Simulation summary

When In solute in diniobium nitride (P-31m) (rich limits from the elemental reference phases or the onset of spontaneous vacancy formation, neglecting secondary compound phases) is calculated with PBEsol on r2SCAN geometries (remark: the same calculation in r2SCAN missed its lab check), the equilibrium activation energy Q for diffusion via Nb vacancies in the Nb-rich limit, measured from its lowest-energy site is 6.20 eV and the equilibrium activation energy Q for diffusion via Nb vacancies in the N-rich limit, measured from its lowest-energy site is 4.59 eV.

When Mg solute in Nb4N3 (I4/mmm) (rich limits from the elemental reference phases or the onset of spontaneous vacancy formation, neglecting secondary compound phases) is calculated with PBEsol on r2SCAN geometries (remark: the same calculation in r2SCAN missed its lab check), the equilibrium activation energy Q for diffusion via Nb vacancies in the Nb-rich limit, measured from its lowest-energy site is 5.63 eV and the equilibrium activation energy Q for diffusion via Nb vacancies in the N-rich limit, measured from its lowest-energy site is 3.59 eV.